Calculated properties

- SiO2 on Si(001), O atom (bonded to 2 Si at 1.63 Å with an angle of 128°; 3.2 Å from the defect's centre; 2.1 Å into the amorphous SiO2 from the interface) at an O dangling bond (backed by one Si) with Cl in place of the O (charge 0; 4.0 Å into the amorphous SiO2 from the interface) in a stack: HSE06 hybrid DFT (remark: one small model of the interface) net charge on O from ground-state IAO population analysis -0.91 e
- HfO<sub>2</sub>/SiO<sub>2</sub>/Si(001) structure with nitridation of the SiO<sub>2</sub> layer, O atom (bonded to 2 Si at 1.65 to 1.69 Å with an angle of 153°; 2.8 Å from the defect's centre; 1.0 Å into the amorphous SiO2 from the Si/SiO2 interface at the channel's upper face) at a Si dangling bond (backed by three Si) (charge +1; 1.3 Å into the Si from the Si/SiO2 interface at the channel's upper face) in a stack: HSE06 hybrid DFT (remark: one small model of the interface) net charge on O from ground-state IAO population analysis -0.89 e